Simulation summary

* TiV2 [I4/mmm]: HSEsol density of states within about 0.2 eV of the Fermi level 0.995 states/eV per atom, mean Fermi velocity 3.676 10⁵ m/s
* (11-20) NiAgCu3 surface [R3m], 5.2 Å film: r²SCAN density of states within about 0.2 eV of the Fermi level 0.503 states/eV per atom, spin polarisation near the Fermi level -27.50 %, largest spin moment on one atom 0.763 μB
* (10-10) ScAuIn surface [P-62m], 11.0 Å film: HSE (remark: doubtful) density of states within about 0.2 eV of the Fermi level 0.503 states/eV per atom
* (10-11) Au6CuSn12 surface [R-3], 7.7 Å film: HSE density of states within about 0.2 eV of the Fermi level 0.325 states/eV per atom
* (001) TaTi4C5 surface [I4/m], 4.3 Å film: GGA-PBEsol density of states within about 0.2 eV of the Fermi level 0.301 states/eV per atom
* (10-10) Sr2Au3Al6 surface [P-62m], 20.6 Å film: SG4 density of states within about 0.2 eV of the Fermi level 0.473 states/eV per atom
* FeAu4 [I4/mmm]: r²SCAN density of states within about 0.2 eV of the Fermi level 0.434 states/eV per atom, spin polarisation near the Fermi level -35.59 %, largest spin moment on one atom 3.292 μB
* (100) Rh2In2Sn surface [P4/mbm], 10.6 Å film: HSE density of states within about 0.2 eV of the Fermi level 0.439 states/eV per atom
* (10-10) UIrAl surface [P-62m], 5.9 Å film: GGA-PBEsol density of states within about 0.2 eV of the Fermi level 1.968 states/eV per atom, spin polarisation near the Fermi level 67.55 %, largest spin moment on one atom 1.982 μB
* MgNiP [P4/nmm]: DFT-LDA density of states within about 0.2 eV of the Fermi level 0.513 states/eV per atom
* FeCo6Pd [P3m1], (11-20) surface, 5.0 Å film: r²SCAN density of states within about 0.2 eV of the Fermi level 0.785 states/eV per atom, spin polarisation near the Fermi level -69.25 %, largest spin moment on one atom 3.168 μB
* (101) La5Ag4Cu surface [P4/mmm], 3.6 Å film: r²SCAN density of states within about 0.2 eV of the Fermi level 1.341 states/eV per atom
* Ta5W4Al [P4/mmm]: r²SCAN density of states within about 0.2 eV of the Fermi level 0.537 states/eV per atom
* Sc2Hf3N4 [P-3m1], (10-10) surface, 11.0 Å film: HSE density of states within about 0.2 eV of the Fermi level 0.278 states/eV per atom
* (10-10) ScNi2Sb surface [P63/mmc], 10.9 Å film: EV93 density of states within about 0.2 eV of the Fermi level 0.675 states/eV per atom
* Sc2Co2Zn, (100) thin film, about 10 Å thick (on the ordered crystal's own axes), with Ni for the outermost Co: r²SCAN density of states within about 0.2 eV of the Fermi level 0.723 states/eV per atom